Simulation summary

With DFT-PBE, we obtain for cubic Ir in Fd-3m a ρ of 20.43 g/cm3, a mean nearest-neighbor separation of 2.696 angstrom, a lattice constant a of 7.211 angstrom and an average distance from the Ir site to its first coordination shell of 2.820 angstrom. Experimentally, Ir (cubic, Fm-3m) has a density of 22.5 g/cm³. With DFT-PBE, we obtain for orthorhombic Na2PdAs2 in Cmcm a ρ of 4.301 g/cm3, a mean nearest-neighbor separation of 2.723 angstrom, a lattice constant a of 5.982 angstrom, a lattice constant b of 13.56 angstrom, a c of 5.755 angstrom and an average distance from the Na site to its first coordination shell of 3.401 angstrom. With DFT-r2SCAN, we obtain for NbWCAs in Pmma a ρ of 10.56 g/cm3, a mean nearest-neighbor separation of 2.267 angstrom, a lattice constant a of 5.483 angstrom, a lattice constant b of 3.208 angstrom, a c of 6.502 angstrom and a mean distance between the arsenic site and the 6 closest atoms of 2.742 angstrom. Calculations on orthorhombic CaCdAsI in Pmm2 with DFT-PBE yield a ρ of 3.693 g/cm3, a mean nearest-neighbor separation of 2.784 angstrom, a lattice constant a of 4.665 angstrom, a lattice constant b of 4.989 angstrom, a c of 6.845 angstrom and a mean distance between the cadmium site and the 2 closest atoms of 2.580 angstrom. Calculations on 3C-SiC in F-43m (+1.5% biaxial strain in the (001) plane) with DFT-PBEsol yield a ρ of 3.155 g/cm3, a mean nearest-neighbor separation of 1.900 angstrom, a minimum first-shell coordination distance d_min of Si of 1.900 angstrom, a maximum first-shell Si–neighbour separation r_max of 1.900 angstrom and an out-of-plane strain normal to (001) of -1.077 %. As measured, unstrained SiC (cubic, F-43m) has a density of 3.2 g/cm³ (298 K). With DFT-r2SCAN, we obtain for rhombohedral CSi13 in R3 a ρ of 2.436 g/cm3, a mean nearest-neighbor separation of 2.195 angstrom, a lattice constant a of 9.864 angstrom, a c of 9.153 angstrom and a mean distance between the carbon site and the 4 closest atoms of 1.958 angstrom. Calculations on rhombohedral La3Pt2 in R-3 with DFT-r2SCAN yield a ρ of 9.597 g/cm3, a mean nearest-neighbor separation of 3.003 angstrom, a lattice constant a of 9.137 angstrom, a c of 17.38 angstrom and a mean distance between the platinum site and the 9 closest atoms of 3.145 angstrom. With DFT-PBE, we obtain for tetragonal Fe7Co4Pd3 in P4/mmm a ρ of 8.927 g/cm3, a mean nearest-neighbor separation of 2.534 angstrom, a lattice constant a of 2.778 angstrom, a c of 22.79 angstrom and a mean distance between the palladium site and the 12 closest atoms of 2.719 angstrom. Calculations on monoclinic Sn3HfO8 in P2/m with DFT-PBE yield a ρ of 7.250 g/cm3, a mean nearest-neighbor separation of 2.092 angstrom, a lattice constant a of 4.846 angstrom, a lattice constant b of 3.233 angstrom, a c of 9.688 angstrom and a conventional unit-cell parameter β of 90.21 degrees. Calculations on A15 Mo3Ga in Pm-3n with DFT-PBEsol yield a ρ of 10.02 g/cm3, a mean nearest-neighbor separation of 2.528 angstrom, a lattice constant a of 4.911 angstrom and a mean distance between the molybdenum site and the 14 closest atoms of 2.854 angstrom. When it is measured, a = 4.945 Å (A15). With DFT-r2SCAN, we obtain for orthorhombic Ni2CoIn3 in Cmmm a ρ of 8.471 g/cm3, a mean nearest-neighbor separation of 2.586 angstrom, a lattice constant a of 5.148 angstrom, a lattice constant b of 9.240 angstrom, a c of 4.292 angstrom and a mean distance between the cobalt site and the 10 closest atoms of 2.616 angstrom. With DFT-PBEsol, we obtain for CsCl-type FeRh ((001) plane strained biaxially by -4.5%) a ρ of 10.22 g/cm3, a mean nearest-neighbor separation of 2.568 angstrom, a minimum first-shell coordination distance d_min of Rh of 2.568 angstrom, a maximum first-shell Rh–neighbour separation r_max of 2.568 angstrom and an out-of-plane strain normal to (001) of 8.570 %. With DFT-PBE, we obtain for rhombohedral Ru4GeSi3 in R3 a ρ of 8.534 g/cm3, a mean nearest-neighbor separation of 2.417 angstrom, a lattice constant a of 6.731 angstrom, a c of 8.348 angstrom and a mean distance between the ruthenium site and the 13 closest atoms of 2.735 angstrom. With DFT-PBEsol, we obtain for orthorhombic AgIn3 in Immm a ρ of 7.850 g/cm3, a mean nearest-neighbor separation of 2.919 angstrom, a lattice constant a of 3.158 angstrom, a lattice constant b of 4.771 angstrom, a c of 12.70 angstrom and a mean distance between the silver site and the 10 closest atoms of 2.966 angstrom. With DFT-PBEsol, we obtain for CrB-type CuZr a ρ of 7.586 g/cm3, a mean nearest-neighbor separation of 2.617 angstrom, a lattice constant a of 3.192 angstrom, a lattice constant b of 10.40 angstrom, a c of 4.082 angstrom and a smallest separation between any copper atom and another atom of 2.505 angstrom. Experimentally, CuZr (amorphous) has a density of 7.3 g/cm³. With DFT-PBE, we obtain for orthorhombic HfTi2VSe8 in Pmmm a ρ of 5.614 g/cm3, a mean nearest-neighbor separation of 2.524 angstrom, a lattice constant a of 3.621 angstrom, a lattice constant b of 8.826 angstrom, a c of 8.855 angstrom and a mean distance between the selenium site and the 3 closest atoms of 2.570 angstrom. With rev-vdW-DF2, we obtain for hexagonal B2NSb in P-6m2 a ρ of 4.158 g/cm3, a mean nearest-neighbor separation of 1.944 angstrom, a lattice constant a of 3.367 angstrom, a c of 6.400 angstrom and a mean distance between the antimony site and the 3 closest atoms of 1.944 angstrom. Calculations on orthorhombic TaSbO5 in Pmma (at 8 GPa) with DFT-PBEsol yield a ρ of 6.852 g/cm3, a mean nearest-neighbor separation of 1.912 angstrom and a mean distance between the antimony site and the 6 closest atoms of 1.958 angstrom. Calculations on tetragonal MgCdGe2O4 in P4mm with DFT (LDA) yield a ρ of 5.911 g/cm3, a mean nearest-neighbor separation of 2.070 angstrom, a lattice constant a of 3.030 angstrom, a c of 10.59 angstrom and a mean distance between the germanium site and the 6 closest atoms of 2.394 angstrom. With DFT-PBEsol, we obtain for zinc-blende MnN ((110) plane strained biaxially by +2%) a ρ of 6.135 g/cm3, a mean nearest-neighbor separation of 1.818 angstrom, a minimum first-shell coordination distance d_min of N of 1.818 angstrom, a maximum first-shell N–neighbour separation r_max of 1.833 angstrom and an out-of-plane strain normal to (110) of -3.604 %. Calculations on hexagonal AlB5As6 in P-62m with PBE+D3(BJ) yield a ρ of 3.969 g/cm3, a mean nearest-neighbor separation of 1.994 angstrom, a lattice constant a of 6.059 angstrom, a c of 6.982 angstrom and an average distance from the As site to its first coordination shell of 1.976 angstrom. Calculations on hexagonal ZrN in P63/mmc with DFT-PBEsol yield a ρ of 7.113 g/cm3, a mean nearest-neighbor separation of 2.311 angstrom, a lattice constant a of 3.170 angstrom, a c of 5.645 angstrom and a mean distance between the zirconium site and the 6 closest atoms of 2.311 angstrom. Experiment gives ZrN (NaCl type, Fm-3m) a density of 7.349 g/cm³ (X-ray density). With DFT-PBE, we obtain for hexagonal Cs3Cl2Br in P-6m2 a ρ of 3.298 g/cm3, a mean nearest-neighbor separation of 3.573 angstrom, a lattice constant a of 4.919 angstrom, a c of 13.20 angstrom and a mean distance between the cesium site and the 6 closest atoms of 3.593 angstrom. With DFT-PBE, we obtain for Sb2PAs in R3m a ρ of 5.052 g/cm3, a mean nearest-neighbor separation of 2.648 angstrom, a lattice constant a of 4.893 angstrom, a c of 16.62 angstrom and a mean distance between the antimony site and the 4 closest atoms of 2.783 angstrom.